{"compound": "Sb4Se5S", "space_group": "Pmn21", "system": "sheet, 1 layer", "method": "HSE06@PBE", "remark": "doubtful", "ionization energy [eV]": 5.49}
{"compound": "(100)-oriented CoNi2Si6 surface", "space_group": "No. 71", "system": "5.7 Å slab", "method": "GGA-PBE", "remark": "doubtful", "density of states within about 0.2 eV of the Fermi level [states/eV per atom]": 0.534}
{"compound": "(110)-oriented PbSn4SeTe4 surface", "space_group": "No. 107", "system": "6.4 Å slab", "method": "r2SCAN meta-GGA", "electron affinity [eV]": 3.47}
{"compound": "(11-20)-oriented Ti2CN surface", "space_group": "No. 166", "system": "4.5 Å slab", "method": "vdW-DF", "calculated band gap [eV]": 0.00}
{"compound": "InGaAl2N4", "space_group": "P3m1", "system": "Mg substituting for In, 1 in 4", "method": "GGA-PBE", "calculated widest gap near the Fermi level [eV]": 1.513, "calculated gap between filled and empty levels [eV]": 0.000}
{"compound": "orthorhombic silicon disulfide", "system": "As_S, substitution level 1/24", "method": "PBE+D3(BJ)", "net spin moment of the cell [μB]": 1.001, "largest spin moment on one atom [μB]": 0.339}
{"compound": "(10-10)-oriented NbAl5 surface", "space_group": "No. 182", "system": "13.0 Å slab", "method": "GGA-PBE", "calculated band gap [eV]": 0.00}
{"compound": "Si2CGe", "space_group": "Pmn21", "system": "(100) surface, 3.4 Å film", "method": "GGA-PBEsol", "electron affinity [eV]": 4.06}
{"compound": "CsCl-type LiAg", "space_group": "Pm-3m", "system": "(110) surface, 4.4 Å film", "method": "LDA (VWN)", "remark": "doubtful: it includes the strain energy of another functional's geometry", "surface energy [J/m²]": 0.80}
{"compound": "rutile vanadium dioxide", "method": "PBE+U", "density of states within about 0.2 eV of the Fermi level [states/eV per atom]": 0.588, "spin polarisation near the Fermi level [%]": 100, "largest spin moment on one atom [μB]": 1.176}
{"compound": "(100)-oriented Ga2AlAs3 surface", "space_group": "No. 44", "system": "10.2 Å slab", "method": "PBE0@PBE", "calculated smallest direct gap [eV]": 2.574}
{"compound": "Ir2ZnSi2", "space_group": "P-3m1", "system": "Ge substituting for Si, 25% Ge", "method": "GGA-PBE", "lattice constant a [Å]": 4.100, "lattice constant c [Å]": 5.279, "mean distance from the doped site to its 4 nearest neighbours [Å]": 2.491, "change in volume per atom [%]": 0.866}